DFT results

amorphous InGaZnO4 quenched at 3 K/ps, Ga atom (bonded to 5 O; 3.36 Å from the defect) at an O vacancy holding one H (charge +1; as H on metal; the missing O was bonded to 3 In; nearest metals In at 2.1 Å, In at 2.1 Å, In at 2.2 Å, Zn at 2.9 Å and Ga at 3.4 Å) by r²SCAN (remark: not checked against measurements; a learned potential made the glass; without the cell's charged background, about 0.2 eV higher per unit of positive charge; with the core hole its sign may differ) -> Ga 1s binding energy shift in the initial-state approximation, relative to the Ga mean in the pristine film 0.35 eV, Ga 1s binding energy shift without final-state effects, relative to the same atom in the absence of the defect 0.12 eV
a-In–Ga–Zn–O with cation ratio In:Ga:Zn = 3:1:1, Ga atom (bonded to 5 O; 2.38 Å from the defect) at an O vacancy (charge +2; the missing O was bonded to 4 In; nearest metals In at 2.4 Å, Ga at 2.4 Å, In at 2.6 Å, In at 2.7 Å and In at 2.7 Å) by r²SCAN (remark: not checked against measurements; a learned potential made the glass; the structure isn't a minimum in HSE06; without the cell's charged background, about 0.2 eV higher per unit of positive charge; with the core hole its sign may differ) -> Ga 1s binding energy shift in the initial-state approximation, relative to the Ga mean in the pristine film 0.25 eV, Ga 1s binding energy shift without final-state effects, relative to the same atom in the absence of the defect 0.16 eV
a-In–Ga–Zn–O with cation ratio In:Ga:Zn = 1:1:2, Ga atom (bonded to 4 O; 3.21 Å from the defect) at an O vacancy holding one H (charge +1; as H on metal; the missing O was bonded to 1 Ga and 2 Zn; nearest metals Zn at 1.7 Å, Zn at 1.8 Å, Ga at 2.6 Å, Zn at 3.1 Å and Ga at 3.2 Å) by r²SCAN (remark: not checked against measurements; a learned potential made the glass; without the cell's charged background, about 0.2 eV higher per unit of positive charge; with the core hole its sign may differ) -> Ga 1s binding energy shift in the initial-state approximation, relative to the Ga mean in the pristine film -0.02 eV, Ga 1s binding energy shift without final-state effects, relative to the same atom in the absence of the defect 0.06 eV
a-In–Ga–Zn–O with cation ratio In:Ga:Zn = 1:2:1, Ga atom (bonded to 5 O and 1 H; to 5 O without the defect; 1.96 Å from the defect) at an O vacancy holding two H (charge 0; as two H on metals; the missing O was bonded to 1 Ga and 3 Zn; nearest metals Zn at 1.7 Å, Zn at 1.9 Å, Zn at 1.9 Å, Ga at 2.4 Å and In at 3.5 Å) by r²SCAN (remark: not checked against measurements; a learned potential made the glass; includes a lasting rearrangement of the glass; with the core hole its sign may differ) -> Ga 1s binding energy shift in the initial-state approximation, relative to the Ga mean in the pristine film -0.30 eV, Ga 1s binding energy shift without final-state effects, relative to the same atom in the absence of the defect -0.02 eV
amorphous Ga2O3 (a-Ga2O3), Ga atom (neighbours O at 1.93, 1.94, 2.00 and 2.05 Å; H at 1.65 Å; nearest metal Ga at 2.96 Å; 1.65 Å from the defect) at an O vacancy holding one H (charge +1; as H on metal; the missing O was bonded to 3 Ga; nearest metals Ga at 1.7 Å, Ga at 1.8 Å, Ga at 2.4 Å, Ga at 3.0 Å and Ga at 3.1 Å) by r²SCAN (remark: not checked against measurements; a learned potential made the glass; includes a lasting rearrangement of the glass; without the cell's charged background, about 0.2 eV higher per unit of positive charge; with the core hole its sign may differ) -> Ga 1s binding energy shift in the initial-state approximation, relative to the Ga mean in the pristine film 0.43 eV, Ga 1s binding energy shift without final-state effects, relative to the same atom in the absence of the defect 0.44 eV
a-In–Ga–Zn–O with cation ratio In:Ga:Zn = 2:1:1, Ga atom (bonded to 5 O; 3.93 Å from the defect) at an O vacancy (charge +2; the missing O was bonded to 3 In and 1 Zn; nearest metals In at 2.2 Å, In at 2.2 Å, In at 2.4 Å, Zn at 2.9 Å and In at 3.6 Å) by r²SCAN (remark: not checked against measurements; a learned potential made the glass; includes a lasting rearrangement of the glass; without the cell's charged background, about 0.2 eV higher per unit of positive charge; with the core hole its sign may differ) -> Ga 1s binding energy shift in the initial-state approximation, relative to the Ga mean in the pristine film 0.19 eV, Ga 1s binding energy shift without final-state effects, relative to the same atom in the absence of the defect -0.03 eV
indium gallium oxide (amorphous, 3 In per 1 Ga), Ga atom (neighbours O at 1.81, 1.82, 1.85 and 1.91 Å; nearest metal In at 3.05 Å; 3.91 Å from the defect) at interstitial H (charge +1; as a hydroxyl; nearest metals In at 2.8 Å, Ga at 2.9 Å, In at 2.9 Å, In at 3.1 Å and In at 3.1 Å) by r²SCAN (remark: not checked against measurements; a learned potential made the glass; includes a lasting rearrangement of the glass; without the cell's charged background, about 0.2 eV higher per unit of positive charge; with the core hole its sign may differ) -> Ga 1s binding energy shift in the initial-state approximation, relative to the Ga mean in the pristine film 0.21 eV, Ga 1s binding energy shift without final-state effects, relative to the same atom in the absence of the defect -0.18 eV